Calculations on the reaction SiH3Cl* → SiH3* + Cl* on Co/Si-terminated CoSi(100) precovered with 2.6 acac per nm² (1.56 nm² cell, acac: acetylacetonate) with rev-vdW-DF2 (remark: the barrier may be too high, as the path starts above the reactants' lowest state) yield a Si-Cl distance in the transition state (breaking bond) of 2.94 Å, a magnitude of the transition state's imaginary frequency (rigid slab) of 57 cm-1, a net Bader charge on the adsorbate in the transition state of -0.37 e and a zero-point correction to the forward barrier of 0.01 eV. With rev-vdW-DF2, we obtain for the reaction SiH3Cl* → SiH3* + Cl* on Si-terminated PtSi(011) (axes b < a < c) precovered with 3.8 CH2CHCH2 per nm² (1.58 nm² cell) (remark: the barrier may be too high, as the path starts above the reactants' lowest state) a Si-Cl distance in the transition state (breaking bond) of 2.31 Å, a magnitude of the transition state's imaginary frequency (rigid slab) of 205 cm-1, a net Bader charge on the adsorbate in the transition state of -0.16 e and a zero-point correction to the forward barrier of -0.03 eV. With rev-vdW-DF2, we obtain for the reaction Si2Cl6* → SiCl2SiCl3* + Cl* on Ni/Si-terminated NiSi(111) with 1.9 dmap (1-dimethylamino-2-propoxide) per nm² preadsorbed (1.54 nm² cell, dmap: 1-dimethylamino-2-propoxide) (remark: the layer has a lower arrangement that the search missed; the saddle is mainly another motion than the bond's breaking) a Si-Cl distance in the transition state (breaking bond) of 2.10 Å, a magnitude of the transition state's imaginary frequency (rigid slab) of 72 cm-1, a net Bader charge on the adsorbate in the transition state of -0.40 e and a zero-point correction to the forward barrier of -0.02 eV. Calculations on the reaction SiCl* → Cl* + Si* on Si-terminated TaSi2(10-12) precovered with 11.8 Si per nm² (1.53 nm² cell) with rev-vdW-DF2 (remark: the surface itself rearranges; the layer rearranges into a higher form than its reference, and a lower one may exist) yield a Si-Cl distance in the transition state (breaking bond) of 2.37 Å, a magnitude of the transition state's imaginary frequency (rigid slab) of 103 cm-1, a net Bader charge on the adsorbate in the transition state of -0.21 e and a zero-point correction to the forward barrier of -0.02 eV. Calculations on SiCl4* scission to SiCl3* + Cl* on Si-terminated NiSi2 (111) precovered by 5.2 Cl nm⁻² (1.15 nm² cell) with rev-vdW-DF2 yield a Si-Cl distance in the transition state (breaking bond) of 2.52 Å, a magnitude of the transition state's imaginary frequency (rigid slab) of 143 cm-1, a net Bader charge on the adsorbate in the transition state of -0.38 e and a zero-point correction to the forward barrier of -0.04 eV. Calculations on the SiHCl3* → SiHCl2* + Cl* step on ZrSi2(021) with Si termination and axes c < a < b with rev-vdW-DF2 (remark: the saddle is mainly another motion than the bond's breaking) yield a Si-Cl distance in the transition state (breaking bond) of 2.09 Å, a magnitude of the transition state's imaginary frequency (rigid slab) of 84 cm-1, a net Bader charge on the adsorbate in the transition state of -0.23 e and a zero-point correction to the forward barrier of -0.02 eV.